Relaxed structures from a DFT study of interstitial Cu near the interface of amorphous HfO2 on amorphous InGaZn4O7

They can include metastable forms and reference structures, such as a clean host or a free molecule. Learned potentials proposed many of the starting structures, and made any amorphous part.

A periodic cell (CuGa11Hf40In11O157Zn44, charge +1), relaxed in HSE06:
264
Lattice="11 0 0 0 11 0 0 0 26.5684" pbc="T T T"
O 4.291 8.697 0.002
O 2.935 6.483 0.613
O 10.975 7.143 0.562
O 6.899 8.901 0.575
In 1.569 2.423 0.827
O 9.644 9.505 0.945
Zn 7.458 6.91 1.076
Zn 0.112 10.768 1.077
Zn 5.78 1.763 1.179
O 6.159 5.427 1.336
Zn 2.705 8.331 1.347
O 1.349 4.401 1.386
O 5.255 10.929 1.498
O 1.833 9.961 1.594
Cu 5.482 8.325 1.661
In 7.788 10.409 1.654
Zn 4.392 5.951 1.925
O 10.895 1.542 2.055
Zn 10.153 7.953 2.198
Zn 3.442 10.919 2.167
O 2.715 1.759 2.446
O 5.526 3.005 2.6
Zn 6.953 4.25 2.695
O 8.51 7.083 2.701
O 7.843 1.157 2.753
O 8.909 3.963 2.761
O 4.127 7.75 2.841
Ga 9.328 2.209 2.894
Zn 1.481 5.062 3.141
O 3.501 5.316 3.568
Zn 1.067 1.77 3.686
In 3.81 3.137 3.68
O 0.192 6.408 3.708
O 7.048 9.777 3.711
Zn 5.395 8.821 3.972
O 10.309 9.102 3.984
Zn 6.043 0.491 4.135
In 9.067 5.646 4.107
O 4.166 10.456 4.101
O 1.792 3.457 4.388
O 10.106 1.816 4.603
O 7.085 4.886 4.599
O 2.235 8.303 4.631
Ga 3.494 6.838 4.712
Zn 8.362 8.816 4.744
Ga 0.455 7.87 4.794
Zn 10.268 10.893 4.778
O 5.087 2.078 5.04
O 1.385 0.257 5.104
Ga 2.804 9.983 5.203
Zn 6.426 3.376 5.524
O 5.101 7.518 5.488
O 8.31 7.155 5.703
Zn 1.074 4.63 5.833
O 10.072 4.921 5.859
Zn 9.633 3.022 6.141
Zn 6.556 6.161 6.058
O 8.96 10.33 6.132
O 2.482 6.012 6.178
O 6.079 10.818 6.334
Ga 1.261 1.346 6.634
O 0.158 7.868 6.609
Zn 4.753 1.229 6.739
O 7.823 2.386 6.73
Ga 7.726 0.465 6.935
O 0.571 3.002 6.927
O 5.419 4.592 6.888
Zn 5.338 9.013 6.899
O 3.331 9.455 6.93
In 9.501 6.526 7.34
O 2.925 1.089 7.384
Zn 10.311 9.538 7.433
Zn 3.732 5.258 7.538
Zn 2.003 7.674 7.61
O 0.106 0.351 7.671
O 7.697 5.501 8.031
In 6.617 3.676 8.438
O 6.285 8.289 8.407
O 5.281 2.034 8.476
Ga 2.704 10.466 8.5
O 7.707 0.236 8.744
Zn 0.686 3.893 8.72
O 10.753 5.585 8.731
O 3.467 6.89 8.766
O 9.402 8.388 8.761
O 1.405 9.169 8.819
O 2.653 4.154 8.916
Zn 3.37 2.356 9.191
Ga 0.271 0.946 9.419
Zn 5.777 0.545 9.613
In 6.789 6.485 9.619
O 4.217 10.243 9.632
Zn 4.59 8.299 9.694
O 2.075 0.811 9.804
O 10.711 2.613 9.802
In 7.724 9.354 9.832
O 5.377 4.947 10.041
In 10.92 8.984 10.324
Zn 8.3 1.364 10.431
O 7.388 3.135 10.408
In 3.325 5.557 10.442
O 10.12 10.934 10.377
Ga 10.327 5.947 10.456
O 8.487 6.129 10.872
O 6.263 8.053 10.916
O 4.087 2.135 11.037
O 0.56 7.165 11.034
O 6.944 0.026 11.099
Zn 5.589 3.381 11.369
In 3.355 0.036 11.543
O 9.008 8.91 11.508
Zn 8.48 4.281 11.616
O 3.775 7.339 11.569
O 10.497 4.579 11.7
Zn 10.782 2.639 11.762
O 1.59 9.905 11.931
O 2.437 4.727 12.147
Zn 2.058 8.043 12.111
O 9.104 1.63 12.312
Zn 9.46 10.664 12.272
Zn 2.769 2.721 12.407
Zn 8.311 7.414 12.517
Ga 5.204 8.036 12.586
O 4.769 9.831 12.604
O 1.046 1.882 12.965
Zn 6.436 10.836 12.96
Zn 0.587 5.488 13.08
O 5.157 4.02 13.191
O 6.556 7.045 13.401
O 3.734 0.996 13.45
O 8.199 4.123 13.532
O 1.457 7.163 13.709
Zn 1.062 10.891 13.7
O 6.566 1.646 13.821
Zn 3.499 4.994 13.804
O 9.575 6.677 13.85
Ga 8.291 2.299 13.883
Zn 6.511 5.116 13.94
O 10.22 9.993 13.914
Zn 10.761 8.13 14.316
O 7.197 9.61 14.301
O 2.936 3.181 14.437
O 10.936 4.288 14.617
O 4.521 8.162 14.611
Zn 4.084 10.294 14.58
Hf 4.818 2.243 14.701
O 2.212 9.748 14.879
Hf 1.099 2.684 14.995
O 9.329 1.556 15.205
Hf 9.265 5.266 15.303
Hf 2.589 7.734 15.381
Hf 8.774 10.311 15.43
O 3.051 5.767 15.504
Hf 6.535 7.866 15.517
O 0.969 0.845 15.597
O 7.254 5.911 15.59
O 4.769 0.691 16.013
O 5.052 3.792 16.055
O 0.652 7.927 16.113
O 8.481 8.345 16.128
O 8.155 3.772 16.196
O 7.556 0.456 16.584
O 10.276 9.973 16.696
O 1.786 3.302 16.814
Hf 1.329 10.258 16.868
O 5.379 6.596 16.995
O 5.857 9.118 16.992
O 9.778 6.009 17.074
O 2.931 8.768 17.136
Hf 8.72 2.105 17.217
Hf 3.326 4.635 17.183
Hf 6.568 4.736 17.347
Hf 10.158 7.98 17.501
Hf 5.831 0.076 17.67
O 10.212 3.504 18.042
O 1.904 0.689 18.097
Hf 4.47 7.939 18.169
O 10.101 1.026 18.32
O 7.214 2.872 18.309
O 2.954 6.256 18.366
Hf 0.86 2.293 18.513
O 4.862 4.296 18.502
O 0.493 9.251 18.638
O 7.659 5.851 18.719
O 8.793 8.665 18.936
O 4.692 9.902 18.968
O 7.415 0.273 19.054
O 5.068 1.514 19.215
O 2.279 3.828 19.18
Hf 9.541 5.117 19.156
O 0.153 6.681 19.197
Hf 9.271 10.628 19.595
O 5.577 7.413 19.833
Hf 4.145 3.262 20.085
Hf 1.768 5.691 20.074
Hf 7.626 7.658 20.243
Hf 7.15 2.015 20.305
O 8.598 3.639 20.372
O 0.557 2.027 20.511
Hf 1.079 8.884 20.461
Hf 4.341 0.012 20.566
O 2.649 7.562 20.69
O 2.379 10.381 20.661
O 10.877 4.663 20.756
O 8.907 1.144 20.867
O 8.928 6.386 20.909
O 10.805 10.388 21.042
O 5.859 3.458 21.092
O 3.299 1.719 21.156
O 3.463 4.948 21.222
O 8.301 9.527 21.296
O 6.116 0.557 21.469
Hf 9.939 2.763 21.57
Hf 4.652 7.396 21.684
O 4.731 9.443 21.848
Hf 1.536 0.829 21.87
O 10.883 7.959 22.041
O 6.704 7.933 22.12
O 1.323 5.898 22.33
Hf 10.142 5.893 22.446
Hf 6.641 9.992 22.634
O 7.791 2.565 22.692
O 5.641 5.914 22.718
O 1.592 3.098 22.89
Hf 9.9 9.895 22.898
O 10.776 1.134 23.004
Hf 6.457 4.093 22.955
O 1.401 9.717 22.997
Hf 2.785 4.566 23.121
O 10.207 3.949 23.222
O 8.189 5.507 23.383
O 3.503 7.4 23.358
Hf 1.46 7.684 23.45
O 4.52 3.487 23.581
O 8.245 10.903 23.584
O 2.464 0.875 23.719
O 8.774 8.318 23.841
Hf 7.072 7.099 24.109
O 5.671 0.68 24.317
O 6.041 8.951 24.42
Hf 0.35 2.524 24.536
O 10.899 6.752 24.48
Hf 7.695 1.546 24.628
Hf 3.982 1.887 24.807
O 2.392 5.698 24.799
O 10.703 9.711 24.823
Zn 9.002 4.27 24.927
O 7.067 3.601 24.955
Hf 1.781 10.441 24.98
O 9.438 2.155 25.188
O 5.57 6.206 25.311
O 2.058 8.432 25.268
Hf 3.844 7.177 25.405
O 2.24 2.945 25.472
O 10.841 4.2 25.722
Hf 9.796 8.107 25.685
O 3.591 0.09 25.825
O 8.248 6.8 25.863
Hf 5.53 10.254 25.99
O 0.776 0.888 26.051
Zn 5.811 4.437 26.23
O 7.179 0.595 26.436
O 4.842 2.756 26.376
Hf 1.043 5.633 26.37

A periodic cell (CuGa22Hf80In22O314Zn88, charge +3), relaxed in HSE06:
527
Lattice="11 11 0 -11 11 0 0 0 26.5684" pbc="T T T"
O -6.644 8.63 0.144
O 4.554 8.684 0.256
O 6.936 9.06 0.506
O -0.012 18.113 0.514
O 0.004 7.134 0.592
O 2.945 17.481 0.641
O 2.983 6.563 0.714
In 1.401 2.482 0.871
O -4.238 8.923 0.902
O -1.289 9.48 0.877
In 1.514 13.441 0.867
O -1.31 20.483 0.866
Zn 5.7 12.848 0.952
Zn -3.659 7.056 1.102
Zn 0.165 10.759 1.064
Zn -3.407 17.776 1.056
Zn 0.154 21.754 1.067
O -4.846 5.481 1.349
Zn -5.102 12.759 1.401
O 1.32 15.418 1.443
O -4.849 16.523 1.351
O 1.333 4.462 1.464
Zn -8.166 8.354 1.452
Zn 2.737 8.36 1.456
In 7.981 10.524 1.511
O -5.854 10.953 1.524
O -9.171 9.935 1.556
O 1.87 9.983 1.612
In -3.04 10.47 1.565
Cu 5.674 8.682 1.696
O 5.257 11.111 1.697
Zn 4.419 17.071 1.934
O -0.107 12.547 2.042
O -0.203 1.517 2.066
Zn 4.423 6.047 2.064
Zn -0.857 7.886 2.198
Zn -7.691 11.037 2.179
Zn -0.719 18.881 2.16
Zn 3.383 10.992 2.276
O -3.193 12.38 2.319
Zn -5.483 9.112 2.484
O -8.417 12.832 2.479
O 2.683 12.828 2.497
O 5.573 13.877 2.598
O -5.652 14.211 2.551
Zn -4.11 4.287 2.695
O 4.376 7.982 2.722
O -2.128 15.046 2.675
Zn -4.107 15.288 2.728
O -2.431 18.059 2.68
O -2.156 3.94 2.752
O -2.569 7.148 2.78
Ga -1.693 13.293 2.772
O -6.797 7.788 2.89
O 7.904 11.975 2.942
Ga -1.707 2.213 2.974
O 6.805 9.232 3.141
Zn 1.451 5.131 3.212
Zn 1.495 16.12 3.187
Zn 5.903 12.021 3.491
O -3.959 9.893 3.565
O 3.515 16.356 3.57
O 3.442 5.48 3.663
O 0.088 6.416 3.722
Zn 0.999 12.815 3.738
In -7.274 14.156 3.732
In 3.769 14.226 3.694
O 0.15 17.436 3.672
Zn 1.008 1.777 3.751
O -0.753 9.104 3.929
O -0.764 20.081 3.893
O -7.024 10.572 4.032
In -1.991 5.609 4.144
In -1.914 16.577 4.129
Zn 8.269 8.454 4.23
O 3.986 10.529 4.187
Zn 5.22 9.039 4.266
O 1.748 3.509 4.432
Zn -2.818 8.594 4.413
Zn -5.215 11.178 4.393
O 1.743 14.505 4.414
O -1.035 12.836 4.512
O -0.912 1.829 4.64
O -3.969 4.839 4.598
O 2.188 8.243 4.592
O -3.92 15.847 4.621
Ga 3.611 17.994 4.622
O 2.181 19.309 4.589
Zn -0.887 10.892 4.733
Zn 10.131 10.859 4.749
Ga 0.365 7.888 4.8
Ga 0.406 18.886 4.788
Ga 3.384 6.79 4.992
O -5.984 13.069 5.042
O 5.02 13.099 4.991
O -9.728 11.227 5.109
O 1.228 11.233 5.101
Ga -8.261 9.979 5.182
Ga 2.642 9.96 5.256
Zn -4.635 14.344 5.521
O 5.02 7.508 5.563
Zn 6.377 14.349 5.582
O -2.729 18.116 5.627
O -2.717 7.127 5.665
O -5.941 7.368 5.685
Zn 0.984 4.58 5.914
O -0.996 4.881 5.894
Zn 1.069 15.64 5.904
O -0.941 15.904 5.877
Zn -4.49 6.117 6.089
O 8.847 10.321 6.062
O -2.124 10.383 6.121
Zn -1.414 14.002 6.128
Zn -4.458 17.129 6.099
Zn -1.45 2.98 6.214
O 2.408 17.065 6.22
O 2.368 5.966 6.346
O 5.966 10.67 6.373
O -5.004 10.834 6.379
O 0.098 7.89 6.613
Zn 4.688 12.123 6.628
O 0.066 18.891 6.581
Ga 1.16 1.284 6.654
Ga 1.185 12.289 6.664
O 7.742 13.328 6.727
O -3.235 13.404 6.747
Zn -5.651 8.957 6.755
Zn -6.346 12.281 6.766
O -7.71 9.449 6.897
O 3.193 9.353 6.947
Ga 7.605 11.387 6.897
Ga -3.332 11.486 6.948
O 0.496 13.949 6.92
O 5.364 15.515 6.91
O -5.649 15.576 6.884
O 0.483 2.946 6.975
Zn 5.23 8.959 7.038
In -1.56 6.524 7.343
O 2.872 11.993 7.323
In -1.544 17.531 7.33
Zn -0.848 9.54 7.38
O -8.163 12.079 7.394
Zn -0.875 20.53 7.365
Zn 3.698 16.284 7.496
Zn 1.986 18.65 7.554
O 0.051 0.267 7.704
Zn 3.7 5.199 7.654
Zn 1.91 7.631 7.716
O 0.083 11.268 7.721
O -3.361 5.478 8.005
O -3.372 16.516 8
O -4.677 8.313 8.354
O 5.224 12.954 8.408
In -4.417 14.666 8.431
O 6.244 8.229 8.472
Ga -8.34 10.431 8.481
Ga 2.645 10.42 8.518
O -5.785 13.05 8.488
In 6.534 14.621 8.456
O -0.287 5.584 8.74
O -1.661 8.368 8.747
O 7.672 11.18 8.719
Zn 0.655 14.866 8.722
O -0.313 16.548 8.729
O -1.646 19.351 8.747
Zn 0.622 3.866 8.762
O 3.429 6.849 8.829
O -3.342 11.251 8.753
O 3.47 17.879 8.849
O 1.439 20.081 8.839
O 1.401 9.1 8.934
O 2.623 15.126 8.873
O 2.585 4.117 8.983
Zn -7.704 13.318 9.231
Zn 3.36 13.333 9.157
Ga 0.23 0.899 9.434
Zn -6.381 8.337 9.465
Ga 0.244 11.911 9.451
In -4.256 6.437 9.609
O -6.81 10.244 9.601
O 4.182 10.199 9.624
Zn 5.746 11.492 9.563
Zn -5.276 11.557 9.61
In -4.257 17.455 9.653
O -0.343 2.563 9.819
Zn 4.534 8.261 9.785
In -3.359 9.34 9.811
O -8.968 11.762 9.823
O 2.057 11.801 9.784
O -0.312 13.584 9.811
In 7.688 9.316 9.852
O -5.675 15.919 10.047
O 5.35 15.88 10.024
In -0.177 8.938 10.301
In -0.089 19.92 10.286
O -0.92 10.895 10.388
O 10.099 10.864 10.38
Zn 8.269 12.328 10.408
Zn -2.754 12.35 10.438
O -3.656 14.126 10.406
O 7.367 14.099 10.398
In 3.299 16.494 10.446
In 3.284 5.533 10.504
Ga -0.724 5.92 10.472
Ga -0.712 16.908 10.462
O -4.943 7.97 10.847
O -2.568 6.104 10.884
O -2.557 17.1 10.879
O 6.226 8.022 10.976
O 4.078 13.101 11.012
O 0.466 7.158 11.1
O -4.124 10.996 11.094
O 6.909 10.999 11.079
O -6.944 13.092 11.058
O 0.536 18.115 11.053
Zn 5.577 14.334 11.377
Zn -5.447 14.357 11.376
O -2.109 8.884 11.49
In -7.669 10.977 11.544
In 3.343 11.032 11.537
O -2.015 19.855 11.502
Zn -2.559 4.248 11.625
O 3.727 7.332 11.612
Zn -2.57 15.259 11.641
O -0.536 4.552 11.707
O -0.573 15.555 11.721
Zn -0.242 2.611 11.777
Zn -0.235 13.63 11.769
O -9.4 9.817 11.944
O 1.584 9.934 11.967
Zn 2.007 8.071 12.12
O 2.303 15.61 12.068
O 3.708 17.907 12.063
O 2.396 4.7 12.191
Zn 9.438 10.619 12.246
Zn 2.049 18.959 12.162
Zn -1.593 10.64 12.251
O -1.932 12.617 12.294
O 9.081 12.599 12.296
Zn -8.244 13.686 12.425
Zn 2.755 13.695 12.405
Zn -2.736 18.386 12.533
Zn -2.696 7.38 12.55
Ga -5.835 7.943 12.561
Ga 5.161 8.026 12.635
O -6.291 9.724 12.576
O 4.735 9.831 12.63
Zn -4.646 10.789 12.947
Zn 6.411 10.828 12.94
O 1.033 1.854 12.977
O 1.017 12.885 12.99
Zn 0.55 5.5 13.087
Zn 0.551 16.459 13.077
O -5.862 15 13.197
O 5.151 15.028 13.164
O -4.459 7.041 13.421
O 6.511 7.009 13.44
O 3.701 12.023 13.447
O -7.243 11.928 13.466
O -2.805 4.119 13.552
O -2.821 15.107 13.567
Zn 3.487 16.146 13.605
O 1.444 7.175 13.731
Zn -9.95 10.86 13.698
Zn 1.04 10.91 13.705
Zn 3.486 4.97 13.829
O -4.455 12.612 13.809
O 6.552 12.645 13.786
O 1.382 18.133 13.777
O -1.418 6.674 13.87
O -0.807 9.993 13.877
Ga -2.734 13.281 13.868
Ga 8.281 13.292 13.861
O -1.48 17.672 13.893
O -0.796 20.985 13.894
Zn -4.498 5.097 13.974
Zn -4.508 16.081 13.984
Zn -0.243 8.151 14.313
O -3.847 9.605 14.297
O 7.174 9.586 14.269
Zn -0.271 19.123 14.325
O 2.939 3.139 14.447
O 2.959 14.258 14.427
O -0.065 4.298 14.644
O 4.49 8.158 14.629
Zn -6.926 10.249 14.614
Zn 4.058 10.324 14.588
O -6.491 8.216 14.741
Hf -6.185 13.203 14.714
Hf 4.811 13.277 14.667
O -0.071 15.295 14.653
O -8.819 9.736 14.908
O 2.196 9.766 14.915
Hf 1.092 2.683 15
Hf 1.142 13.725 14.985
O -1.71 12.535 15.193
O 9.322 12.561 15.186
Hf -1.712 5.29 15.36
Hf 2.565 7.739 15.405
Hf -2.267 10.345 15.377
Hf 8.736 10.331 15.374
Hf -1.728 16.27 15.355
O 3.116 16.785 15.431
Hf 2.562 18.729 15.429
O 3.043 5.765 15.517
Hf 6.508 7.843 15.515
Hf -4.501 7.863 15.527
O -3.725 5.92 15.609
O -10.046 11.851 15.602
O 0.968 11.892 15.608
O -3.741 16.897 15.629
O -6.237 11.682 16.049
O 4.764 11.717 15.998
O 5.121 14.8 16.032
O 0.629 7.957 16.131
O -2.53 8.364 16.113
O -5.926 14.784 16.055
O -2.546 19.356 16.118
O -2.794 3.794 16.239
O -2.82 14.772 16.242
O 0.627 18.957 16.162
O 7.533 11.485 16.532
O -0.752 10.021 16.617
O -3.468 11.468 16.568
O -0.774 21.009 16.637
O 1.792 3.31 16.821
O 1.829 14.336 16.822
Hf -9.706 10.281 16.873
Hf 1.304 10.302 16.864
O -5.611 6.574 17.025
O 5.378 6.588 17.008
O -5.13 9.104 17.025
O 5.828 9.124 16.953
O -1.173 6.052 17.148
Hf 3.398 15.637 17.088
Hf 3.348 4.621 17.184
O -8.112 8.77 17.207
O 2.886 8.764 17.187
Hf -2.275 13.077 17.224
Hf 8.733 13.09 17.209
O -1.203 17.034 17.151
Hf -4.404 4.739 17.372
Hf -0.917 8.069 17.449
Hf -4.427 15.714 17.365
Hf -0.919 19.046 17.464
Hf 5.839 11.081 17.637
Hf -5.153 11.063 17.684
O -0.763 3.526 18.075
O -9.081 11.704 18.087
O 1.942 11.714 18.082
O -0.759 14.512 18.053
Hf -6.53 7.932 18.192
Hf 4.462 7.938 18.171
O -0.862 1.05 18.301
O -0.858 12.043 18.308
O -3.763 13.871 18.336
O 7.236 13.864 18.314
O 2.975 17.22 18.298
O 2.974 6.233 18.359
Hf 0.891 2.311 18.52
Hf 0.908 13.317 18.507
O -6.123 15.263 18.516
O 4.879 15.262 18.49
O 0.318 9.406 18.643
O 0.294 20.411 18.652
O -3.318 5.82 18.754
O -3.345 16.84 18.769
O -2.252 8.675 18.926
O -2.274 19.665 18.92
O -6.275 9.88 18.984
O 4.752 9.88 18.958
O -3.513 11.285 19.028
O 7.482 11.282 18.993
O 2.32 3.809 19.21
Hf -1.454 5.113 19.192
O -5.919 12.493 19.228
O 5.088 12.49 19.207
O 2.312 14.792 19.229
Hf -1.459 16.08 19.181
O 0.316 17.884 19.342
O 0.321 6.883 19.384
Hf -1.64 10.612 19.571
Hf 9.348 10.612 19.552
O -5.361 7.437 19.844
O 5.589 7.39 19.826
Hf 1.864 16.694 20.037
Hf 1.857 5.693 20.099
Hf -6.824 14.225 20.103
Hf 4.174 14.236 20.077
Hf -3.369 18.602 20.213
Hf -3.336 7.7 20.304
Hf -3.81 12.977 20.314
Hf 7.192 12.986 20.267
O -2.367 3.638 20.376
Hf 1.056 8.762 20.369
O -2.367 14.622 20.385
Hf 1.048 19.765 20.36
O 0.616 2.016 20.532
Hf 4.353 10.969 20.542
O 0.62 12.993 20.518
O -8.623 10.309 20.566
O 2.398 10.305 20.55
Hf -6.666 10.973 20.562
O 2.761 18.589 20.594
O -0.06 4.688 20.749
O 2.745 7.578 20.656
O -0.065 15.665 20.709
O 8.956 12.124 20.841
O -2.012 6.412 20.937
O -2.033 12.113 20.864
O -2.004 17.391 20.898
O -0.144 21.351 21.046
O -0.119 10.339 21.062
O -5.111 14.419 21.11
O 5.9 14.408 21.097
O 3.575 5.013 21.197
O -7.694 12.666 21.189
O 3.329 12.661 21.179
O 3.574 16.02 21.164
O -2.628 9.516 21.307
O 8.337 9.519 21.296
O -4.861 11.52 21.436
O 6.162 11.517 21.427
Hf -1.012 2.74 21.565
Hf -0.997 13.721 21.558
Hf -6.314 7.416 21.666
Hf 4.668 7.375 21.666
Hf -9.444 11.706 21.825
Hf 1.575 11.706 21.813
O 4.746 9.424 21.859
O -6.315 9.458 21.919
O 6.723 7.912 22.105
O -0.051 8.003 22.104
O -0.086 19.009 22.065
O -4.293 8.018 22.168
O 1.38 16.972 22.273
Hf -0.751 5.891 22.442
O 1.408 5.979 22.359
Hf -0.77 16.878 22.412
Hf 6.676 9.973 22.581
O -5.243 5.92 22.655
O 5.676 5.883 22.726
Hf -4.433 10.066 22.739
O -3.175 13.518 22.693
O 7.878 13.561 22.684
Hf -1.14 9.877 22.845
Hf -1.116 20.882 22.843
Hf 6.531 15.107 22.925
O -0.179 1.168 22.951
O 1.777 3.34 23.039
O -9.415 9.75 22.997
O 1.693 9.741 22.998
O -0.156 12.146 22.955
O 1.733 14.298 23
Hf -4.465 15.061 22.959
Hf 2.929 15.752 23.101
O -0.688 3.944 23.195
Hf 3.013 4.753 23.162
O -0.731 14.938 23.182
O 3.527 18.252 23.336
O -2.71 5.505 23.434
O 3.544 7.253 23.39
O -2.761 16.504 23.374
Hf 1.505 18.734 23.443
Hf 1.52 7.762 23.492
O -2.732 10.886 23.593
O 8.245 10.878 23.598
O 4.597 14.545 23.565
O -6.374 14.49 23.652
O -2.165 8.292 23.837
O -8.681 12.022 23.779
O 2.377 12.008 23.756
O -2.233 19.313 23.818
Hf -3.883 7.102 24.095
Hf -3.899 18.061 24.063
O -5.294 11.591 24.239
O 5.711 11.763 24.302
O 5.999 8.968 24.416
O -0.059 17.74 24.433
Hf 0.549 2.507 24.48
O 0.019 6.732 24.546
O -4.964 8.901 24.509
Hf 0.475 13.511 24.489
Hf 7.788 12.6 24.556
O -0.132 9.594 24.712
Hf -3.273 12.519 24.663
Hf 3.967 12.985 24.742
O -0.235 20.662 24.732
Zn -1.867 4.204 24.883
Hf -6.976 12.897 24.855
O 7.128 14.609 24.94
Zn -1.908 15.186 24.887
O 2.442 16.689 24.858
O 2.56 5.662 24.967
Hf -9.188 10.458 24.987
Hf 1.853 10.473 24.971
O -3.834 14.613 24.969
O -1.463 2.156 25.119
O -1.49 13.104 25.121
O 2.143 19.444 25.247
O -5.404 6.215 25.267
O 5.622 6.193 25.323
O 2.294 8.495 25.31
Hf -7.131 7.197 25.46
Hf 3.917 7.173 25.492
O 2.369 2.877 25.645
O 2.275 13.915 25.578
Hf -1.145 19.08 25.613
O -0.02 4.138 25.744
Hf -1.142 8.087 25.669
O -7.364 11.03 25.747
O -0.097 15.157 25.713
O 3.69 11.089 25.78
O -2.778 6.942 25.919
Hf 5.599 10.334 25.866
O -2.748 17.861 25.858
O 0.777 0.869 26.069
Hf -5.47 10.185 26.062
O 0.806 11.849 26.058
Zn 5.886 15.52 26.187
O -3.752 11.389 26.333
O 4.811 13.911 26.296
Zn -5.13 15.394 26.261
Hf 1.099 5.634 26.412
O 7.168 11.699 26.446
O -5.89 13.594 26.362
Hf 1.093 16.595 26.393
